Crystal	Space group	System	Method	Result
Tl₂PdF₆	Fm3̄m	-	DFT (LDA)	volume 15 Å³ per atom
RhAgRb₂H₆	P3̄m1	under biaxial strain of -3% in the (0001) plane	PET-MAD-S 1.6 (machine-learned potential)	volume 15 Å³ per atom
ZnN₆	C2	+3% [100] uniaxial strain	DFT-PBEsol	volume 14 Å³ per atom
PbCdTeO₆	P312	-	DD-RSH-CAM	calculated direct gap E_g,dir 3.860 eV
GaZn₂AuBa	I4mm	-	MACE-MPA-0 (machine-learned potential)	K_0 45 GPa
PbCs₂F₆	P3̄m1	-	DFT-r2SCAN	CBM effective mass 1.05 m₀
Ru₅Mo₂W	Fmm2	-	DFT-r2SCAN	electron-phonon resistivity at 300 K 27 μΩ-cm
TiSn₂S₂Se₄	P3m1	-	PET-OMAD-S+D3(BJ) (machine-learned potential)	G_H 26.21 GPa; Young's modulus E in the Hill approximation 66.35 GPa; single-crystal elastic constant C11 119.8 GPa; single-crystal elastic constant C12 34.37 GPa; single-crystal elastic constant C13 23.78 GPa; single-crystal elastic constant C33 55.12 GPa
HgAu₂SiSSe₃	Cm	-	DFT-r2SCAN	lowest q = 0 optical phonon frequency ν_opt (minus sign if imaginary) 17.45 1/cm
NbTa₅	P4/mmm	-	DFT-PBEsol	K_0 204 GPa
BiLi₄Cs₂Sb	Pmm2	-	DFT-HSE06	volume 33 Å³ per atom
ordered K₀.₅Na₀.₅ZnP	P4mm	-	RS-DDH	calculated band gap 1.6 eV
NbFeNiIn	Imm2	-	DFT-r2SCAN	volume 15 Å³ per atom
AlGaBP₃	P3m1	under biaxial strain of +0.75% in the (0001) plane	DFT-HSE06	calculated band gap 1.8 eV
ZrBe₅	P6/mmm	-	DFT-r2SCAN	calculated band gap 0.0 eV
LiIrBi2O6	R3	-3.6% biaxial strain in the (11-20) plane, other dimensions held	DFT-PBEsol	lowest q = 0 optical phonon frequency ν_opt (minus sign if imaginary) 97.40 1/cm